Calculated properties

glassy Ga2O3, O atom (bonded to 3 Ga at 1.84 to 2.00 Å) (the highest in coupling of 3 such), undefected host, quenched structure no. 6
functional: r2SCAN with semicore states
remark: such values missed their lab check; a learned potential made the glass
¹⁷O C_Q: 6.20 MHz

magnesium oxide, Hg_{Mg}, charge +1, spin 1/2, about D4h symmetry, nucleus: O with 5 Mg at 1.99 to 2.12 Å and 1 Hg at 2.29 Å, 2.29 Å from the atom with the most spin, mean of 2 alike
functional: r2SCAN on HSE06 geometries
¹⁷O quadrupolar coupling constant C_Q: -1.06 MHz
net spin within the atom's Voronoi cell: -0.015 electrons

B substituting for Si at the Σ5 (210)[001] symmetric tilt grain boundary in diamond-cubic Si, substituting for Si 1.9 Å from the boundary plane, charge 0, one solute atom per 0.99 nm²
functional: DFT (r2SCAN)
remark: not checked against measurements; a carrier is delocalized, so it depends on the cell's size
solute segregation energy, referenced to a substitutional site in bulk Si (negative values favour segregation): -0.12 eV

gaseous Mg(EtCp)(NH2), name: amido(ethylcyclopentadienyl)magnesium
functional: binary-encounter-Bethe (BEB) theory on G0W0 levels//ωB97X-D3(BJ)
remark: this method missed its lab check
maximum total electron ionization cross section σ_max: 23.5 Å²

a-SiOₓ with x = 1.5 and one extra Ir atom, charge q = -1, E_F − E_VBM = E_g/2, mean of the per-cell minimum-energy sites
functional: HSE06 on r2SCAN geometries
remark: not checked against measurements; the glass is a bond-switching model
dissolution energy with respect to a free Ir atom: -5.25 eV

(0001) surface of AlN with three fluorine atoms for every four outermost aluminum atoms, surface F atom (bonded to Al; 0.1 Å below the adsorbate-free surface's top heavy atom; one of 2 alike) beside intact adsorbed HF, coverage 1.00 × 10¹⁴ cm⁻²
functional: r2SCAN on r2SCAN+rVV10 geometries
remark: the slab has an unscreened polarization field; partly dissociated, with a bond stretched by over 18%; a bond of the surface opens
Bader charge on F in the ground state: -0.85 e
final-state Bader charge of F, including the core-hole charge: -0.01 e
spread of initial-state F 1s binding-energy shifts over like sites (maximum minus minimum): 0.22 eV

one Nb atom on a free-standing octahedral (1T) PtS2 monolayer missing one S atom from the upper face and a nearest S atom from the lower face
functional: r2SCAN+rVV10
remark: not checked against measurements; may not be converged; the empty opening is metastable; a trap on the path costs more to leave
energy barrier for passing through the monolayer from the landing site: 0.69 eV

one adsorbed Y atom on an Rh(111) substrate
functional: DFT (PBEsol)
distance to the closest Rh atom at the energetically most favorable site: 2.58 Å
elevation above the unadsorbed surface's outermost atom at the energetically lowest site: 2.05 Å
Bader charge at the most stable site: 1.39 e
adatom local spin magnetic moment, magnitude, by Hirshfeld analysis at the energetically most favorable site: 0.00 Bohr magnetons
ΔE(hcp − fcc): -0.153 eV

Ge(110):H with one H per top Ge, etch step Cl2(g) → Cl (on a further H) + Cl (on the site's own Ge and its neighbour Ge), with the surface's Ge-Ge (the named bond) and Ge-Ge and Ge-H parted, which frees HCl (the first reaction of Cl2 near the Ge-Ge back bond of (*Ge)(*GeH)GeCl2; once the site has reacted with 1 HCl), simulation cell with a 1.36 nm² cross-section parallel to the surface
functional: HSE06-D3(BJ)//r2SCAN+rVV10
remark: not checked against measurements
adsorption energy of the reactant in the initial state, negative when bound: -0.29 eV
energy of reaction, separated reactants to product: -1.29 eV

amorphous indium-zinc oxide (1:5 In:Zn), Zn atom (bonded to 5 O; 3.59 Å from the defect) at an O vacancy holding one H (charge -1; as H on metal; the missing O was bonded to 1 In and 3 Zn; nearest metals Zn at 1.8 Å, Zn at 2.0 Å, Zn at 2.2 Å, In at 2.7 Å and Zn at 3.0 Å)
functional: HSE06 on r2SCAN geometries
remark: such values missed their lab check; a learned potential made the glass; it may ionize in a larger cell; metals trap two of the electrons, and in HSE06 such forms are almost never as stable as charge +1; includes a lasting rearrangement of the glass
⁶⁷Zn quadrupole coupling C_Q (eQV_zz/h): -21.2 MHz

α-Al2O3(0001) chlorinated to 5.1 terminal Cl and 5.1 bridging OH per nm², surface Al atom (bonded to 3 O and Cl, and to O of the adsorbate; 1.9 Å below the adsorbate-free surface's top heavy atom; one of 2 alike) beside the adsorbed product of the step O-H* + Ti(OiPr)4 → O-Ti(OiPr)3* + iPrOH, coverage 0.73 × 10¹⁴ cm⁻²
functional: r2SCAN+rVV10
remark: the product may have lower forms
minimum Al–O bond length: 1.77 Å
length of the longest aluminum–oxygen bond: 1.94 Å
Al–Cl bond length: 2.26 Å
surface–adsorbate Al–O bond length: 1.92 Å

reaction Ni(tmeda)(C2H5)Cl* → Ni(tmeda)Cl* + C2H5* on Ni(111), tmeda: tetramethylethylenediamine
functional: RPBE//rev-vdW-DF2
remark: this method puts whole depositions too far uphill
ΔE_rxn (species adsorbed separately): -1.06 eV

alpha-beryllium oxide, Ag_{i}, lowest-energy state along the hop path
functional: hybrid DFT (HSE06)
remark: a rival form or path lies close; the supercell may bias an open shell's anisotropy; not checked against measurements
minimum principal component of the elastic dipole tensor for q = 0 (positive = expansive): 31.0 eV
intermediate principal elastic dipole component, charge 0 (sign convention: positive = expansive): 31.4 eV
maximum eigenvalue of the elastic dipole tensor P_ij for q = 0 (positive = expansive): 42.1 eV

bixbyite yttrium oxide, Hf_{Y}–H_{i} center, charge -1, spin 1/2, on the Y site with 6 O at a mean 2.28 Å, about C1 symmetry, nucleus: O with 4 Y at 2.22 to 2.29 Å, 4.46 Å from the atom with the most spin
functional: r2SCAN on HSE06 geometries
¹⁷O quadrupolar coupling constant C_Q: -0.97 MHz
net spin within the atom's Voronoi cell: 0.064 electrons

IGZO (#10), N_{O}–V_{In} center, Ga and Zn ordered in rows, charge +1, spin 1/2, on the In site with 6 O at a mean 2.19 Å and the O site with 1 Ga and 3 In at a mean 2.15 Å, about C1 symmetry, nucleus: Ga with 5 O at 1.86 to 2.11 Å, 2.95 Å from the atom with the most spin
functional: PBEsol on HSE06 geometries
remark: the isotropic part lacks core polarization
gallium-69 contact hyperfine constant: 37.1 MHz
anisotropic part (A∥ − a_iso)/2 of the ⁶⁹Ga hyperfine interaction: 2.13 MHz

1H-WS2 monolayer (free-standing) with two nearest-possible S vacancies on opposite faces, plus one Cl atom, at the penetration transition state
functional: r2SCAN+rVV10
remark: bonds of the sheet break open
perpendicular distance to the sheet mid-plane: 0.02 Å
partial charge on Cl (Bader): -0.74 e
local magnetic moment of Cl (PAW sphere): 0.01 Bohr magnetons
minimum Cl(guest)–W(sheet) distance: 2.20 Å
largest sheet-atom displacement: 0.63 Å
distortion energy of the sheet: 4.74 eV

gas-phase formation of Ni(CH3)Cl and Ga(CH3)2Cl from NiCl2 and Ga(CH3)3 via ligand exchange
functional: ωB97X-D3(BJ)
length of the reacting Ni–Cl bond in the first reactant: 2.07 Å
Mayer bond order of the reacting Ni-Cl bond in the first reactant: 1.15
q_Hirshfeld(Ni) in the first reactant: 0.41 e
r(Ga-C) for the reacting bond of reactant 2: 1.97 Å
Ga–C Mayer bond order in the second reactant (reacting bond): 1.03
Hirshfeld charge at the Ga center of the second reactant: 0.52 e

the reaction SiH3CH3* → SiH2CH3* + H* on Si-terminated MnP-type RhSi(011) (axes b < a < c) precovered with 4.4 PF3 per nm², 1.58 nm² cell
functional: harmonic transition-state theory on RPBE//rev-vdW-DF2
remark: any barrier to entering the layer is left out
log10(reaction probability per collision from the gas) at 300 °C, site blocking by the layer ignored: -12.6

aluminum arsenide, C_{As}–H_{i} center, charge -2, atom: Al with 1 H at 1.79 Å, 1 C at 2.02 Å, 3 As at 2.53 to 2.74 Å and 1 Al at 2.79 Å, 1.8 Å from the defect
functional: HSE06 ΔSCF on r2SCAN geometries
remark: such values missed their lab check, which had only other elements; one k-point can split like atoms by about 0.3 eV
ΔE_B(Al 2p) relative to the perfect crystal: -0.81 eV

HfO2 (polar orthorhombic Pca2₁) doped with La on 6.25% of the cation sublattice and charge-balanced by vacancies on 1.56% of O sites, (001) epitaxial film, +2% biaxial strain, alloy modeled by one Hf30La2O63 SQS, polarization reversal of 32 formula units along the lowest path found without constraints
functional: DFT (PBEsol)
remark: not checked against measurements
polarization switching barrier: 33.1 meV per formula unit

monoclinic HfO2 (P21/c), N on O's site next to Ta on Hf's site, charge -1, spin 1/2, on the O site with 4 Hf at a mean 2.20 Å, about C1 symmetry, nucleus: Ta with 6 O at 2.05 to 2.24 Å and 1 N at 2.12 Å, part of the defect and with the most spin
functional: PBEsol on HSE06 geometries
remark: transition-metal guests' couplings missed their lab check; much of the isotropic part may be the PAW potential's error; the PAW potential made test molecules' isotropic parts too large; the orbital term is left out, and may be large; the isotropic part lacks core polarization
¹⁸¹Ta isotropic hyperfine constant a: -249 MHz

H-covered In0.5Ga0.5P(001)-2×2, band of the umbrella of CH3 bonded to Zn (one mode per cell) at the reacting site after the step Zn(CH3)2(g) + H* → ZnCH3* + CH4(g) (at a surface P atom; with one H on each dimer), 1.3 nm² cell
functional: r2SCAN+rVV10
remark: not checked against measurements; the product may have lower forms
absolute IR intensity A per cell (E-field perpendicular to the surface): 0.1 km/mol

wurtzite Zn0.67Mg0.33O with Sr on 16.7% of the cation sites, stress-free, one quasi-random Zn24Mg16Sr8O48 cell
functional: DFT (r2SCAN)
remark: not checked against measurements
longitudinal acoustic velocity along c (open circuit): 6.33 km s⁻¹

LiTaO3 (R3c), cleavage on the (01-12) plane, LiNbO3-type structure, cut between atomic planes 1.03 Å apart, with Li outermost on one side and O on the other
functional: r2SCAN+rVV10 on r2SCAN geometries
remark: not checked against measurements
ideal cleavage strength (rigid separation, estimated at the opening where the r2SCAN stress peaks): 26.5 GPa

tetragonal (P42/nmc) ZrO2 co-doped with 6.25 at.% La and 6.25 at.% Ta (cation basis), coherent with the (001) plane of the polar phase at 0% biaxial strain, in its own most stable orientation, one SQS supercell (Zr28La2Ta2O64)
functional: r2SCAN+rVV10
remark: this method missed its lab check
relative energy with respect to the ferroelectric Pca2_1 film: 11.4 meV per formula unit

surface reaction N2O* → NO* + N* over Ir(111) in the presence of 3.1 adsorbed acac groups per nm², 1.61 nm² cell, acac: acetylacetonate
functional: optB88-vdW//rev-vdW-DF2
remark: the same calculation in rev-vdW-DF2 missed its lab check on clean surfaces' barriers; an adsorbed state may be short-lived; the layer has a lower arrangement that the search missed; the barrier may be far too high, as the path may not begin at the reactant's lowest pose; the search may have missed a lower arrangement of the layer
energy barrier for the surface reaction from the adsorbed initial state: 0.91 eV

gas-phase dissociation PtMe2(PMe3)⁺ → PtMe(PMe3)⁺ + CH3
functional: ωB97M-V//ωB97X-D3(BJ)
remark: not checked against measurements
dissociation energy D_0: 1.29 eV

interstitial H at the (113) twin boundary in C54 TiSi2, one solute atom per 0.72 nm², with a the shortest axis and c the longest
functional: RPBE
remark: not checked against measurements; the fracture surfaces are metastable; the host has moments that may be an artifact
Rice-Wang change in cleavage work per impurity atom (negative when embrittling), impurity at its minimum-energy site on either cleaved surface: -0.99 eV

6-layer WSe2 with the layer registry AbA/BcB/CaC/BcB/AbA/BcB, bottom-up stacking notation, uppercase anions
functional: rev-vdW-DF2 with spin-orbit coupling
remark: not checked against measurements
atom-averaged electrostatic potential of layer 2 minus that of layer 1 (counting from the bottom): -42.5 mV
atom-averaged electrostatic potential of layer 3 minus that of layer 2 (counting from the bottom): -50.9 mV
atom-averaged electrostatic potential of layer 4 minus that of layer 3 (counting from the bottom): 50.9 mV
atom-averaged electrostatic potential of layer 5 minus that of layer 4 (counting from the bottom): 51.6 mV
atom-averaged electrostatic potential of layer 6 minus that of layer 5 (counting from the bottom): -60.0 mV

SiCl3F(ads) → SiCl3(ads) + F(ads) on HfSi(210) (Si termination, b < c < a setting)
functional: harmonic transition-state theory on optB88-vdW//rev-vdW-DF2
remark: the same calculation in rev-vdW-DF2 missed its lab check on barriers; the path may rise further; only an estimate, as no saddle converged; further bonds break past the saddle
log₁₀ of the forward rate constant k_f (s⁻¹) at 200 °C: 11.0
log₁₀ of the forward rate constant k_f (s⁻¹) at 300 °C: 11.2
log₁₀ of the forward rate constant k_f (s⁻¹) at 400 °C: 11.3
base-10 logarithm of the per-site reverse rate constant in s⁻¹ at 300 °C and unit coverages: -5.0
log10 of the fraction of gas-phase collisions with the surface that lead to reaction at 300 °C: -0.1

loss of the P(CH3)3 ligand from adsorbed Cu(P(CH3)3), leaving Cu* and P(CH3)3* on Al/Cu-terminated θ-CuAl2(101)
functional: rev-vdW-DF2
breaking Cu-P bond distance at the TS: 2.63 Å
absolute value of the transition-state imaginary frequency, frozen slab: 77 cm-1
net QTAIM charge on the adsorbate in the transition state: -0.65 e
zero-point vibrational energy correction to the forward reaction barrier: -0.02 eV

bare Au(100) following iodine adsorption, 11.9 × 10¹⁴ cm⁻² I added, removal of one surface atom as AuI3(g), simulation cell with a 1.34 nm² cross-section parallel to the surface
functional: rev-vdW-DF2//r2SCAN+rVV10
remark: not checked against measurements; a lower structure may exist; a rebuilt layer, which a real surface needn't reach; an upper bound
removal energy of the most easily removed site found, with surface species providing any ligands: 2.16 eV